Within DFT (PBEsol), isolated Ir(ads) at step B (triangular microfacet) of Rh(111) (remark: the same calculation in r2SCAN+rVV10 missed its lab check on barriers; the adatom is metastable, as it's lower once it enters or rearranges the surface) is found to have a hopping barrier on the upper terrace of 0.271 eV, a hopping barrier along the step's foot of 0.857 eV, a barrier for descending the step by a hop, from its upper edge of 0.562 eV, a Ehrlich-Schwoebel barrier by a hop (descent saddle less terrace saddle) of 0.308 eV, a barrier for descending the step by exchange, from its upper edge of 0.087 eV and a Ehrlich-Schwoebel barrier by exchange (descent saddle less terrace saddle) of -0.168 eV. isolated Mo(ads) at step B (triangular microfacet) of Cu(111) was studied in DFT (PBEsol) (remark: the same calculation in r2SCAN+rVV10 missed its lab check on barriers; the adatom is metastable, as it's lower once it enters or rearranges the surface), where its hopping barrier on the upper terrace equals 0.023 eV, its hopping barrier along the step's foot equals 0.252 eV, its barrier for descending the step by a hop, from its upper edge equals 0.712 eV, its Ehrlich-Schwoebel barrier by a hop (descent saddle less terrace saddle) equals 0.709 eV, its barrier for descending the step by exchange, from its upper edge equals 0.059 eV and its Ehrlich-Schwoebel barrier by exchange (descent saddle less terrace saddle) equals 0.056 eV. Within DFT (PBEsol), a single Ag adatom at a close-packed step of Mo(110) (remark: the same calculation in r2SCAN+rVV10 missed its lab check on barriers) is found to have a hopping barrier on the upper terrace of 0.179 eV, a hopping barrier along the step's foot of 0.224 eV, a barrier for descending the step by a hop, from its upper edge of 0.457 eV and a Ehrlich-Schwoebel barrier by a hop (descent saddle less terrace saddle) of 0.343 eV. Within r2SCAN+rVV10, a lone Ru adatom at an A step (square microfacet) of Ru(0001), with Ag at every third step-edge site (remark: this method missed its lab check on barriers; the adatom is metastable, as it's lower once it enters or rearranges the surface; the program warned about an electronic state; the slab's magnetism may be an artefact; the added element's arrangement is assumed) is found to have a hopping barrier on the upper terrace of 0.741 eV, a barrier for descending the step by a hop, from its upper edge of 0.828 eV, a Ehrlich-Schwoebel barrier by a hop (descent saddle less terrace saddle) of 0.532 eV, a barrier for descending the step by exchange, from its upper edge of 0.394 eV and a Ehrlich-Schwoebel barrier by exchange (descent saddle less terrace saddle) of 0.098 eV. Within r2SCAN+rVV10, isolated Ru(ads) at step B (triangular microfacet) of Co(0001) (remark: this method missed its lab check on barriers) is found to have a hopping barrier on the upper terrace of 0.042 eV, a hopping barrier along the step's foot of 0.352 eV, a barrier for descending the step by a hop, from its upper edge of 1.303 eV, a Ehrlich-Schwoebel barrier by a hop (descent saddle less terrace saddle) of 1.109 eV and a Ehrlich-Schwoebel barrier by exchange (descent saddle less terrace saddle) of -0.198 eV. Pt/Pt(111), single adatom at a B-type step was studied in r2SCAN+rVV10 (remark: this method missed its lab check on barriers; the slab's magnetism may be an artefact), where its hopping barrier on the upper terrace equals 0.317 eV, its hopping barrier along the step's foot equals 0.753 eV, its barrier for descending the step by a hop, from its upper edge equals 0.761 eV, its Ehrlich-Schwoebel barrier by a hop (descent saddle less terrace saddle) equals 0.222 eV, its barrier for descending the step by exchange, from its upper edge equals 0.713 eV and its Ehrlich-Schwoebel barrier by exchange (descent saddle less terrace saddle) equals 0.175 eV. Within DFT (PBEsol), a lone Ir adatom at a step of Ta(110) whose edge runs along a close-packed row (remark: the same calculation in r2SCAN+rVV10 missed its lab check on barriers) is found to have a hopping barrier on the upper terrace of 0.776 eV, a hopping barrier along the step's foot of 0.704 eV, a barrier for descending the step by a hop, from its upper edge of 1.803 eV, a Ehrlich-Schwoebel barrier by a hop (descent saddle less terrace saddle) of 1.081 eV, a barrier for descending the step by exchange, from its upper edge of 0.723 eV and a Ehrlich-Schwoebel barrier by exchange (descent saddle less terrace saddle) of 0.001 eV. a single Ni adatom at an A-type step on Ni(111) was studied in RPBE (remark: the same calculation in r2SCAN+rVV10 missed its lab check on barriers), where its hopping barrier on the upper terrace equals 0.096 eV, its hopping barrier along the step's foot equals 0.413 eV, its barrier for descending the step by a hop, from its upper edge equals 0.578 eV, its Ehrlich-Schwoebel barrier by a hop (descent saddle less terrace saddle) equals 0.478 eV, its barrier for descending the step by exchange, from its upper edge equals 0.406 eV and its Ehrlich-Schwoebel barrier by exchange (descent saddle less terrace saddle) equals 0.307 eV.